Calculated properties

Compound & Symmetry & Case & Method & Remark & Result \\
\hline
MgCdZnSe$_3$ & P6$_3$mc & (10$\bar{1}$0) facet, t$_{film}$ = 7.2 Å & GAM & - & ionization potential 5.6 eV \\
TlInF$_3$ & I4/mmm & (1 0 0) facet, t$_{film}$ = 8.6 Å & HISS & - & ionization potential 6.4 eV \\
Ca$_3$Pt$_4$Zn$_7$ & P$\bar{1}$ & substitutional Mg on the Zn site (MgZn) (next to 3 Pt and 5 Zn), 1 of 14 replaced & r²SCAN & - & energy of substitution -0.1 eV \\
YNi$_2$Zn & Pmma & (0 0 1) facet, t$_{film}$ = 19.6 Å & HSE06 & - & workfunction 3.4 eV \\
β-TiCu$_4$ & - & (0 0 1) facet, t$_{film}$ = 19.2 Å & vdW-DF-cx & doubtful: it includes the strain energy of another functional's geometry & surface formation energy 2.5 J/m2 \\
Cu$_2$VS$_4$ & P$\bar{4}$2m & nanosheet, layer count 2 & r²SCAN & - & N(E) within ~0.2 eV of E$_F$ 0.813 states/eV per atom \\
CoNi$_2$Al$_4$ & C2/m & (1 0 0) facet, t$_{film}$ = 8.7 Å & SOGGA & - & calculated energy band gap 0.0 eV \\
monoclinic As2Se3 & P21/c & Co substituting for As (site 1 of 2), 1 in 16 & HSE06+D3(BJ) & doubtful: it includes the strain energy of another functional's geometry & energy of substitution 0.9 eV \\